Computed values

[GGA-PBEsol] barium zinc gallium silicide (BaZnGaSi2) (No. 119): bulk resistivity × MFP, basal plane = 17.26 10⁻¹⁶ Ω m², ρ × λ parallel to the c axis = 57.81 10⁻¹⁶ Ω m², ν (Hill average) = 0.249, longitudinal wave velocity of the polycrystalline aggregate = 4.718 km s⁻¹, transverse acoustic velocity vT in polycrystalline form = 2.728 km s⁻¹, elastic Debye temperature θD = 330.5 K
[GGA-PBEsol] RuNiCuAl2 (I4mm): bulk resistivity × MFP, basal plane = 9.402 10⁻¹⁶ Ω m², ρ × λ parallel to the c axis = 13.93 10⁻¹⁶ Ω m², ν (Hill average) = 0.286, longitudinal wave velocity of the polycrystalline aggregate = 6.422 km s⁻¹, transverse acoustic velocity vT in polycrystalline form = 3.516 km s⁻¹, elastic Debye temperature θD = 505.3 K
[r2SCAN meta-GGA] TaCuZn2 (P4mm): bulk resistivity × MFP, basal plane = 8.464 10⁻¹⁶ Ω m², ρ × λ parallel to the c axis = 15.34 10⁻¹⁶ Ω m²
[r2SCAN meta-GGA] lanthanum nickel silicide (La2NiSi) (No. 160), keeping the La2NiGa lattice: bulk resistivity × MFP, basal plane = 29.57 10⁻¹⁶ Ω m², ρ × λ parallel to the c axis = 40.51 10⁻¹⁶ Ω m²
[GGA-PBEsol] MgLaPd2Ga (I-4m2): bulk resistivity × MFP, basal plane = 11.16 10⁻¹⁶ Ω m², ρ × λ parallel to the c axis = 18.40 10⁻¹⁶ Ω m², ν (Hill average) = 0.401, longitudinal wave velocity of the polycrystalline aggregate = 3.968 km s⁻¹, transverse acoustic velocity vT in polycrystalline form = 1.617 km s⁻¹, elastic Debye temperature θD = 201.0 K
[r2SCAN meta-GGA] InGeTe2 (R-3m), +3% biaxial strain in the (0001) plane, other dimensions held: bulk resistivity × MFP, basal plane = 17.57 10⁻¹⁶ Ω m², ρ × λ parallel to the c axis = 14.81 10⁻¹⁶ Ω m², strain energy = 16.45 meV atom⁻¹, mean biaxial stress (tension positive) = 2.859 GPa
[r2SCAN meta-GGA] yttrium niobium phosphide (YNbP2) (No. 166), keeping the YHfP2 lattice: bulk resistivity × MFP, basal plane = 18.41 10⁻¹⁶ Ω m², ρ × λ parallel to the c axis = 27.72 10⁻¹⁶ Ω m²
[GGA-PBEsol] BaN2 (I4/mmm): bulk resistivity × MFP, basal plane = 14.56 10⁻¹⁶ Ω m², ρ × λ parallel to the c axis = 7.034 10⁻¹⁶ Ω m²
[MGGAC] Pt (Fm-3m), +2.25% biaxial strain in the (111) plane, other dimensions held: bulk resistivity × MFP, basal plane = 4.452 10⁻¹⁶ Ω m², ρ × λ parallel to the c axis = 3.568 10⁻¹⁶ Ω m²
[GGA-PBEsol] hafnium niobium silicide (Hf2NbSi) (No. 123): bulk resistivity × MFP, basal plane = 9.920 10⁻¹⁶ Ω m², ν (Hill average) = 0.331, longitudinal wave velocity of the polycrystalline aggregate = 4.425 km s⁻¹, transverse acoustic velocity vT in polycrystalline form = 2.222 km s⁻¹, elastic Debye temperature θD = 283.2 K
[N12] Au (Fm-3m), +3% biaxial strain in the (111) plane: bulk resistivity × MFP, basal plane = 8.741 10⁻¹⁶ Ω m², ρ × λ parallel to the c axis = 8.453 10⁻¹⁶ Ω m², mean biaxial stress (tension positive) = 3.980 GPa
[r2SCAN meta-GGA] intermetallic NbCuZn (No. 187): bulk resistivity × MFP, basal plane = 20.41 10⁻¹⁶ Ω m², ρ × λ parallel to the c axis = 5.424 10⁻¹⁶ Ω m²
[r2SCAN meta-GGA] L11 PtPd (R-3m): bulk resistivity × MFP, basal plane = 4.278 10⁻¹⁶ Ω m², ρ × λ parallel to the c axis = 5.026 10⁻¹⁶ Ω m²
[GGA-PBEsol] Cu2GaAl3 (P-4m2): bulk resistivity × MFP, basal plane = 9.118 10⁻¹⁶ Ω m², ρ × λ parallel to the c axis = 9.712 10⁻¹⁶ Ω m², ν (Hill average) = 0.264, longitudinal wave velocity of the polycrystalline aggregate = 6.035 km s⁻¹, transverse acoustic velocity vT in polycrystalline form = 3.419 km s⁻¹, elastic Debye temperature θD = 453.1 K
[GGA-PBEsol] intermetallic W4VRu (No. 123): bulk resistivity × MFP, basal plane = 9.179 10⁻¹⁶ Ω m², ρ × λ parallel to the c axis = 14.03 10⁻¹⁶ Ω m², ν (Hill average) = 0.341, longitudinal wave velocity of the polycrystalline aggregate = 5.151 km s⁻¹, transverse acoustic velocity vT in polycrystalline form = 2.531 km s⁻¹, elastic Debye temperature θD = 343.8 K
[GGA-PBEsol] intermetallic Au2In3Sn (No. 160): bulk resistivity × MFP, basal plane = 12.42 10⁻¹⁶ Ω m², ρ × λ parallel to the c axis = 12.20 10⁻¹⁶ Ω m², ν (Hill average) = 0.369, longitudinal wave velocity of the polycrystalline aggregate = 3.174 km s⁻¹, transverse acoustic velocity vT in polycrystalline form = 1.446 km s⁻¹, elastic Debye temperature θD = 169.0 K
[r2SCAN+D3(BJ)-ATM] osmium boride (OsB) (No. 109): bulk resistivity × MFP, basal plane = 9.661 10⁻¹⁶ Ω m², ρ × λ parallel to the c axis = 8.327 10⁻¹⁶ Ω m²
[GGA-PBEsol] intermetallic MoPt3Cu2 (No. 123): bulk resistivity × MFP, basal plane = 7.381 10⁻¹⁶ Ω m², ρ × λ parallel to the c axis = 15.46 10⁻¹⁶ Ω m², ν (Hill average) = 0.312, longitudinal wave velocity of the polycrystalline aggregate = 4.862 km s⁻¹, transverse acoustic velocity vT in polycrystalline form = 2.539 km s⁻¹, elastic Debye temperature θD = 352.6 K
[r2SCAN meta-GGA] intermetallic IrPt (No. 166): bulk resistivity × MFP, basal plane = 4.478 10⁻¹⁶ Ω m², ρ × λ parallel to the c axis = 3.984 10⁻¹⁶ Ω m²
[r2SCAN meta-GGA] hafnium zirconium germanide (HfZrGe2) (No. 166), keeping the HfTiGe2 lattice: bulk resistivity × MFP, basal plane = 37.65 10⁻¹⁶ Ω m², ρ × λ parallel to the c axis = 29.42 10⁻¹⁶ Ω m²
[GGA-PBEsol] calcium copper nickel germanide (Ca2CuNiGe2) (No. 115): bulk resistivity × MFP, basal plane = 10.56 10⁻¹⁶ Ω m², ρ × λ parallel to the c axis = 48.70 10⁻¹⁶ Ω m², ν (Hill average) = 0.260, longitudinal wave velocity of the polycrystalline aggregate = 4.775 km s⁻¹, transverse acoustic velocity vT in polycrystalline form = 2.718 km s⁻¹, elastic Debye temperature θD = 337.1 K
[GGA-PBEsol] intermetallic YSc2 (No. 166): bulk resistivity × MFP, basal plane = 12.23 10⁻¹⁶ Ω m², ρ × λ parallel to the c axis = 14.28 10⁻¹⁶ Ω m²
[r2SCAN meta-GGA] Ta2CAs (No. 160): bulk resistivity × MFP, basal plane = 10.72 10⁻¹⁶ Ω m², ρ × λ parallel to the c axis = 8.898 10⁻¹⁶ Ω m²
[r2SCAN meta-GGA] intermetallic BaPdAu2 (No. 166): bulk resistivity × MFP, basal plane = 10.54 10⁻¹⁶ Ω m², ρ × λ parallel to the c axis = 39.73 10⁻¹⁶ Ω m²